compound	case	theory	remark	initial-state Ga 1s binding-energy shift (relative to its element's mean in the defect-free film) [eV]	initial-state Ga 1s binding-energy shift (relative to the same atom without the defect) [eV]
amorphous In-Ga oxide (In:Ga = 1:5)	Ga atom (bonded to 5 O; to 4 O without the defect; 2.69 Å from the defect) at interstitial H (charge -1; as a hydroxyl; nearest metals Ga at 2.3 Å, Ga at 2.5 Å, Ga at 2.6 Å, Ga at 2.7 Å and Ga at 2.7 Å)	r2SCAN meta-GGA	not checked against measurements; a learned potential made the glass; metals trap two of the electrons, and in HSE06 such forms are almost never as stable as charge +1; includes a lasting rearrangement of the glass; without the cell's charged background, about 0.2 eV higher per unit of positive charge; with the core hole its sign may differ	-0.47	-0.44